{"formula": "orthorhombic CaZrO₃", "xc": "strained cells' levels (r²SCAN, without spin-orbit coupling)", "holes' deformation potential [eV]": 2.9}
{"formula": "CaPb₃Te₄", "sg": "R-3m", "case": "temperature: 600, bands: hse06, carriers: holes, doping: 19", "xc": "strained cells' levels (r²SCAN, without spin-orbit coupling)", "holes' deformation potential [eV]": 2.7}
{"formula": "Li₂MgSiS₄", "sg": "Pmn2₁", "xc": "strained cells' levels (r²SCAN, without spin-orbit coupling)", "holes' deformation potential [eV]": 3.0}
{"formula": "β-GaSe", "sg": "P63/mmc", "case": "temperature: 300, bands: hse06, carriers: holes, doping: 19", "xc": "strained cells' levels (r²SCAN, without spin-orbit coupling)", "holes' deformation potential [eV]": 3.3}
{"formula": "ordered ZnSiAs₀.₅P₁.₅", "sg": "C2", "xc": "strained cells' levels (r²SCAN, without spin-orbit coupling)", "holes' deformation potential [eV]": 1.3}
{"formula": "ordered Mg₀.₅Zn₀.₅Te₀.₅Se₀.₅", "sg": "R3m", "xc": "strained cells' levels (r²SCAN, without spin-orbit coupling)", "holes' deformation potential [eV]": 2.8}
{"formula": "Ag2GaBS4", "sg": "I-4", "xc": "strained cells' levels (r²SCAN, without spin-orbit coupling)", "holes' deformation potential [eV]": 2.2}
{"formula": "CuMg₂InS₄", "sg": "I-42m", "xc": "strained cells' levels (r²SCAN, without spin-orbit coupling)", "holes' deformation potential [eV]": 1.3}
{"formula": "ordered ZnSe₀.₂₅S₀.₇₅", "sg": "Pmn2₁", "xc": "strained cells' levels (r²SCAN, without spin-orbit coupling)", "holes' deformation potential [eV]": 2.2}
{"formula": "CdIn₂Se₄", "sg": "I-42m", "xc": "strained cells' levels (r²SCAN, without spin-orbit coupling)", "holes' deformation potential [eV]": 1.9}
{"formula": "K₂Mg₃SiP₄", "sg": "C222", "xc": "strained cells' levels (r²SCAN, without spin-orbit coupling)", "holes' deformation potential [eV]": 2.0}
{"formula": "Ga4Se3", "sg": "Pnnm", "xc": "strained cells' levels (r²SCAN, without spin-orbit coupling)", "holes' deformation potential [eV]": 3.0}
{"formula": "K₂ZnSe₂", "sg": "Ibam", "xc": "strained cells' levels (r²SCAN, without spin-orbit coupling)", "holes' deformation potential [eV]": 1.1}
{"formula": "SbAsTe₃", "sg": "C2/m", "case": "temperature: 900, bands: hse06, carriers: holes, doping: 19", "xc": "strained cells' levels (r²SCAN, without spin-orbit coupling)", "holes' deformation potential [eV]": 2.8}
{"formula": "spinel Lu₂CdSe₄", "xc": "strained cells' levels (r²SCAN, without spin-orbit coupling)", "holes' deformation potential [eV]": 0.9}
{"formula": "LaAgOTe", "sg": "P4/nmm", "xc": "strained cells' levels (r²SCAN, without spin-orbit coupling)", "holes' deformation potential [eV]": 2.7}
{"formula": "chalcopyrite AgGaSe2", "sg": "I-42d", "xc": "strained cells' levels (r²SCAN, without spin-orbit coupling)", "holes' deformation potential [eV]": 2.7}
{"formula": "Mg₄TiN₄", "sg": "Cmcm", "case": "temperature: 900, bands: hse06, carriers: holes, doping: 19", "xc": "strained cells' levels (r²SCAN, without spin-orbit coupling)", "holes' deformation potential [eV]": 3.6}
{"formula": "ZnTe", "sg": "F-43m", "xc": "strained cells' levels (r²SCAN, without spin-orbit coupling)", "holes' deformation potential [eV]": 2.3}
{"formula": "Sn2SeS", "sg": "P21/m", "case": "temperature: 600, bands: hse06, carriers: holes, doping: 19", "xc": "strained cells' levels (r²SCAN, without spin-orbit coupling)", "holes' deformation potential [eV]": 3.9}
{"formula": "AgCuCdSiSe4", "sg": "I-4", "xc": "strained cells' levels (r²SCAN, without spin-orbit coupling)", "holes' deformation potential [eV]": 1.7}
{"formula": "Zn2Ge2AsP3", "sg": "C2", "xc": "strained cells' levels (r²SCAN, without spin-orbit coupling)", "holes' deformation potential [eV]": 1.7}
{"formula": "AgZn2GaS4", "sg": "I-42m", "xc": "strained cells' levels (r²SCAN, without spin-orbit coupling)", "holes' deformation potential [eV]": 1.9}
{"formula": "ZnAlSbTe", "sg": "Pmn2₁", "case": "temperature: 600, bands: hse06, carriers: holes, doping: 19", "xc": "strained cells' levels (r²SCAN, without spin-orbit coupling)", "holes' deformation potential [eV]": 2.8}